DFT results

Q: What does DFT (PBEsol) give for monoclinic SnSi₅ (#12)?
A: The computed minimum vertical band gap is 0.280 eV.

Q: What does DFT (r2SCAN) give for orthorhombic ordered AlP₀.₂₅As₀.₇₅ (#25)?
A: The computed minimum vertical band gap is 1.762 eV.

Q: What does HSE06@PBE give for cubic perovskite RbPbCl3 (Pm-3m)?
A: The computed minimum vertical band gap is 2.622 eV.

Task: estimate the DFT (PBEsol) result for tetragonal ordered Ge₀.₁₂₅Si₀.₈₇₅ (#121).
Answer: computed minimum vertical band gap 0.588 eV

Task: estimate the hybrid DFT (HSE06) result for monoclinic In₂GaAlAs₄ (#6) (+3% biaxial strain in the (100) plane).
Answer: computed minimum vertical band gap 0.487 eV

Q: What does LAK give for trigonal In₂AlAsSb₂ (#156) (at 2 GPa)?
A: The computed minimum vertical band gap is 0.357 eV.

Task: estimate the GW (G0W0@PBE) result for BaCaTi2O6 (I4mm).
Answer: computed minimum vertical band gap 3.808 eV

Task: estimate the DFT (PBE) result for spinel zinc indate.
Answer: computed minimum vertical band gap 1.172 eV

Q: What does DFT (PBE) give for orthorhombic Sn₂GeSiO₈ (#35) (-2.4% biaxial strain in the (010) plane)?
A: The computed minimum vertical band gap is 1.794 eV.

Task: estimate the HSEsol result for rhombohedral ordered ZrS₁.₇₅Se₀.₂₅ (#160).
Answer: computed minimum vertical band gap 1.039 eV

Task: estimate the hybrid DFT (HSE06) result for trigonal Cd₄SSe₂Te (#156) (-1% biaxial strain in the (0001) plane).
Answer: computed minimum vertical band gap 0.572 eV

Q: What does rev-vdW-DF2 give for monoclinic SnGeS₂Se₂ (#10) (remark: doubtful: the gap is so narrow that the bands may be crossed or inverted)?
A: The computed minimum vertical band gap is 0.522 eV.

Q: What does GW (G0W0@PBE) give for rhombohedral ordered CdSe₀.₅Te₀.₅ (#160)?
A: The computed minimum vertical band gap is 0.860 eV.

Task: estimate the DFT (PBEsol) result for Sr2AlTaO6 (P4/mmm) (on the lattice of Sr2ScTaO6).
Answer: computed minimum vertical band gap 1.878 eV

Q: What does GLLB-SC give for Ti2N2O (Cmc21) (+1.5% biaxial strain in the (010) plane)?
A: The computed minimum vertical band gap is 3.822 eV.

Task: estimate the PBE0@PBE result for orthorhombic BaPbSn₂O₆ (#25).
Answer: computed minimum vertical band gap 4.109 eV

Task: estimate the hybrid DFT (HSE06) result for monoclinic Cu₂GaAlO₄ (#10).
Answer: computed minimum vertical band gap 2.848 eV

Experiment gives BaTiO3 (Pm-3m) a band gap of 3.41 eV (thermal gap from high-temperature equilibrium conductivity (above 600 C), conductivity minimum vs PO2).
Task: estimate the GW (G0W0@PBE) result for cubic barium titanate (#221).
Answer: computed minimum vertical band gap 3.167 eV

Q: What does PBE+D2 give for tetragonal Na₄SrS₂F₂ (#123)?
A: The computed minimum vertical band gap is 1.819 eV.

Q: What does DFT (PBEsol) give for Hf2Zr2SnS10 (P-3m1) (-0.75% biaxial strain in the (0001) plane)?
A: The computed minimum vertical band gap is 1.480 eV.

In experiments on unstrained Bi2Te3 (R-3m), the smallest direct gap is 0.18 eV.
Q: What does HSE03 give for rhombohedral bismuth telluride (Bi₂Te₃) (#166) (-1% biaxial strain in the (0001) plane)?
A: The computed minimum vertical band gap is 0.510 eV.

When CuBr (γ, cubic, F-43m) at ambient pressure is measured, the band gap is 3.08 eV (direct, at low temperature).
Q: What does DFT (PBEsol) give for copper(I) bromide-V (at 6 GPa)?
A: The computed minimum vertical band gap is 0.274 eV.

Task: estimate the BLYP result for HfZrO4 (Cmmm).
Answer: computed minimum vertical band gap 3.392 eV

Q: What does revPBE give for a 2D sheet of ordered Cd₀.₅Zn₀.₅Br₂?
A: The computed minimum vertical band gap is 3.603 eV.